- fluorinated monoclinic HfO2(-111), with 18.3 F per nm², C atom (bonded to 3 H and N; one of 8 alike) of intact adsorbed Zr(NMe2)4, coverage 0.76 per nm²: r²SCAN ΔSCF on r²SCAN+rVV10 geometries (remark: its lab check passed, but had no case like this; the surface is metastable, as it has a lower form; a bond of the surface opens) C 1s binding energy (referenced to the vacuum level of the adsorbate-free surface, calibrated to one measured line) 292.26 eV
- bare bixbyite Y2O3(111), ligand transfer O* + BF3 → O-BF2* + F*, which hands F to a top Y atom (originally bonded to 5 O), 1.94 nm² cell: r²SCAN+rVV10 (remark: not checked against measurements; the ligand ends on another atom) reaction energy ΔE_r from the isolated reactants to the product -2.95 eV
- reaction Cu(dmap)2* → Cu(dmap)* + dmap* on Al-terminated θ-CuAl2(001) precovered with 5.5 CH3 per nm², 1.83 nm² cell, dmap: 1-dimethylamino-2-propoxide: rev-vdW-DF2 (remark: this method missed its lab check on clean surfaces' barriers; the surface itself rearranges; the layer rearranges into a higher form than its reference, and a lower one may exist; the clean surface's value is doubtful) change in apparent activation energy relative to the clean surface, both measured from the gas phase 1.21 eV
- (0001) face of beta-Si3N4 bearing 6.0 chlorine atoms and 6.0 NH groups per square nanometer, etch step (*N)2(*NH)SiCl + HCl(g) + H2O(g) → (*N)2SiCl2···*NH2 + H2O(g) (HCl adding across the Si-N back bond (to *NH), with H2O as the proton's relay), cell area 1.50 nm²: r²SCAN+rVV10 (remark: one edge is a state of the slab's back) highest occupied level of the slab relative to the vacuum level before reaction -6.42 eV, E_LUMO − E_vac of the slab before reaction -1.85 eV, slab HOMO energy vs. vacuum after reaction, with any gas-phase product removed -6.61 eV, vacuum-referenced energy of the slab's lowest unoccupied state after reaction and desorption of any volatile product -2.32 eV
- hydrogenated silicon-rich silicon nitride (SRN, a-SiN:H, H atomic fraction 13%) represented by Si52N56H16, reaction Si-Si + HCl → Si-Cl + H-Si of one molecule with one Si-Si bond, one 2.6 Å Si–Si bond chosen for a low-energy product, attacked Si bonded to 2 N and 2 Si, leaving Si bonded to 1 N and 3 Si at 109°, 112° and 126° to the bond: r²SCAN+rVV10 (remark: the glass is a bond-switching model; the molecule splits at another bond first) calculated cell bandgap at the Γ point after the reaction 2.71 eV
- α-Al2O3 (R-3c), interstitial Ag, in its lowest form at each charge: DFT-r2SCAN (remark: the supercell may bias an open shell's anisotropy; not checked against measurements) lowest principal value of the defect elastic dipole, q = +2, Fermi energy at the valence-band maximum (expansion positive) 19.1 eV, intermediate principal value of the force dipole tensor (elastic dipole, positive for dilation of the crystal) in the +2 charge state, E_F at the valence band top 22.4 eV, highest principal component of the elastic dipole tensor, P_max (charge state +2, Fermi level at the valence band maximum, positive for expansion of the host) 50.3 eV
- indium zinc oxide (amorphous, 5 In per 1 Zn), O atom (bonded to 4 In at 2.15 to 2.33 Å), defect-free, melt-quenched sample 7: DFT-r2SCAN (remark: such values missed their lab check; a learned potential made the glass) NQCC C_Q for ¹⁷O -1.99 MHz, η (EFG) 0.57
- a Ge vacancy near the interface of SiO2 on relaxed Si0.25Ge0.75(001), 3.3 Å into the Si0.25Ge0.75 from interface 2, at a site bonded to 3 Ge + 1 Si: DFT-HSE06 (remark: one site in one model; one charge is only metastable; a nearby site is lower; a lower state of another sort isn't counted; this method missed its lab check) defect level (-2/-3) above E_V of a-SiO2 5.52 eV, energy from the -2/-3 transition level up to the amorphous SiO2 CBM 1.96 eV
- amorphous In-Zn oxide (In:Zn = 1:5), Zn atom (bonded to 4 O; 3.62 Å from the defect) at interstitial H (charge -1; as a hydroxyl; nearest metals Zn at 2.5 Å, Zn at 2.5 Å, Zn at 2.6 Å, Zn at 2.7 Å and In at 2.9 Å): DFT-r2SCAN (remark: not checked against measurements; a learned potential made the glass; it may ionize in a larger cell; metals trap two of the electrons, and in HSE06 such forms are almost never as stable as charge +1; includes a lasting rearrangement of the glass; without the cell's charged background, about 0.2 eV higher per unit of positive charge; with the core hole its sign may differ) initial-state Zn 1s core-level shift (CLS) from the mean Zn binding energy in the defect-free film 0.29 eV, change in the atom's initial-state Zn 1s binding energy on introducing the defect 0.03 eV
- orthorhombic Hf0.5Zr0.5O2(100) on amorphous SiO2, O atom (bonded to 1 H at 0.98 Å, 1 Si at 1.67 Å and 1 Hf at 2.35 Å; bonded to the added H; 0.5 Å into the amorphous SiO2 from the interface) at an O vacancy with added 2 H (charge +4; 0.7 Å into the amorphous SiO2 from the interface) in a stack: PBEsol ΔSCF on HSE06 geometries (remark: atoms' shifts narrowly missed their lab check; one small model of the interface; the alloy is an ordered stand-in; the passivant doesn't stay bonded at the defect; includes this model's interface dipole) ΔBE O 1s vs. the mean reference line in pristine orthorhombic Hf0.5Zr0.5O2 3.44 eV, initial-state part of the O 1s CLS referenced to the defect-free o-Hf0.5Zr0.5O2 mean line 2.14 eV, final-state contribution to the O 1s core-level shift relative to the average line inside defect-free orthorhombic Hf0.5Zr0.5O2 1.30 eV
- interstitial O near the Si(111)/SiO2 interface, 0.7 Å into Si from interface 1, 2 Si bonds at q = 0, 2 Si bonds at q = -2: DFT-HSE06 (remark: one site in one model; its rebonding leaves an atom further out short of a bond; this method missed its lab check) defect effective U parameter centered on charge state -1 -2.24 eV
- silicon vacancy (V_Si) in the vicinity of the Si(001)-Si2N2O interface, 3.5 Å into the Si from interface 2, Si coordination 4: DFT-r2SCAN (remark: one site in one model; a nearby site is lower; a lower state of another sort isn't counted; includes a wider rearrangement of the stack; the carrier is trapped on other atoms nearby; not converged with the cell's size; the same calculation in HSE06 missed its lab check) defect effective U parameter centered on charge state -1 0.27 eV
- gaseous AlH(NHtBu), name: (tert-butylamido)hydridoaluminium: G0W0@ωB97X-D3(BJ)//ωB97X-D3(BJ) (remark: not checked against measurements) binding energy of occupied level 13, counted from the highest, with levels of like energy grouped 15.7 eV, binding energy of occupied level 14, counted from the highest, with levels of like energy grouped 16.1 eV, binding energy of occupied level 15, counted from the highest, with levels of like energy grouped 18.4 eV, binding energy of occupied level 16, counted from the highest, with levels of like energy grouped 22.4 eV, binding energy of occupied level 17, counted from the highest, with levels of like energy grouped 24.0 eV, binding energy of occupied level 18, counted from the highest, with levels of like energy grouped 27.2 eV
- gaseous HfCl3(hmds)⁺, doublet, cation of: (bis(trimethylsilyl)amido)trichlorohafnium: ωB97X-D3(BJ) distance from the hafnium centre to a ligand chlorine atom 2.299 angstrom, Hf–N distance 2.151 angstrom, Cl-Hf-Cl bond angle (min.) 107 °, max. bond angle Cl-Hf-Cl 118 °, Cl-Hf-N bond angle (min.) 106 °, maximum Cl-Hf-N angle 110 °
- the gas-phase ligand exchange NbF5 + Ga(CH3)3 → Nb(CH3)F4 + Ga(CH3)2F: collision-limit rate theory on ωB97M-V//ωB97X-D3(BJ) (remark: not checked against measurements; no saddle was found, and the real rate may be far lower) common logarithm of an upper bound on the second-order rate coefficient in cm³ molecule⁻¹ s⁻¹ at 100 °C in the infinite-pressure limit -12.4, common logarithm of an upper bound on the second-order rate coefficient in cm³ molecule⁻¹ s⁻¹ at 200 °C in the infinite-pressure limit -11.5, common logarithm of an upper bound on the second-order rate coefficient in cm³ molecule⁻¹ s⁻¹ at 300 °C in the infinite-pressure limit -10.9, common logarithm of an upper bound on the second-order rate coefficient in cm³ molecule⁻¹ s⁻¹ at 400 °C in the infinite-pressure limit -10.5
- *CHCOH → *CHCO + *H on the Al/Ru-terminated RuAl(110) facet: harmonic transition-state theory on rev-vdW-DF2 (remark: this method missed its lab check on barriers) log10 of the forward rate constant in s⁻¹ at 200 °C 5.7, log10 of the forward rate constant in s⁻¹ at 300 °C 7.0, log10 of the forward rate constant in s⁻¹ at 400 °C 8.0, log10 of the reverse rate constant in s⁻¹ at 300 °C, per site at unit coverages 2.4, common logarithm of the reaction probability per molecule striking the surface from the gas at 300 °C 0.0